Calculated properties

MgZn2O3 in P3m1, Ni substituting for Zn (site 1 of 4), 1 in 12 by BLYP → total spin magnetic moment of the cell 2.044 μ_B, largest local magnetic moment (spin contribution) 1.570 μ_B
WZ AlAs, point defect Ge$_\text{Al}$, 1 in 18 by PBE0 (remark: doubtful) → total spin magnetic moment of the cell 1 μ_B
β-Si$_{3}$N$_{4}$, point defect Bi$_\text{Si}$, 1 in 12 by DFT (PBE) (remark: doubtful) → total spin magnetic moment of the cell 0.500 μ_B, largest local magnetic moment (spin contribution) 0.095 μ_B
ordered Ge$_{0.5}$Si$_{2.5}$N$_{4}$ in #6, point defect C$_\text{N}$ (site 7 of 8), 1 in 16 by DFT (PBEsol) → total spin magnetic moment of the cell 1 μ_B, largest local magnetic moment (spin contribution) 0.342 μ_B
ordered Hf$_{0.5}$Zr$_{0.5}$Se$_{2}$ in #119, point defect V$_\text{Hf}$ (q = 0), 30-atom cell by TPSS (remark: doubtful) → total spin magnetic moment of the cell 0.004 μ_B
GaAl$_{2}$N$_{3}$ in #156, point defect V$_\text{N}$ (q = 0) (next to 1 Al and 3 Ga), 24-atom cell by rSCAN (remark: doubtful) → total spin magnetic moment of the cell 0.124 μ_B, largest local magnetic moment (spin contribution) 0.014 μ_B
antifluorite Na$_{2}$Te, point defect Li$_\text{i}$ (q = 0), 24-atom cell by PBE+D3 (remark: doubtful) → total spin magnetic moment of the cell 0.185 μ_B, largest local magnetic moment (spin contribution) 0.015 μ_B
NaLiCl2 in P4/mmm, neutral Cl vacancy (next to 4 Li and 2 Na), 32-atom cell by DFT (PBEsol) → total spin magnetic moment of the cell 1 μ_B, largest local magnetic moment (spin contribution) 0.021 μ_B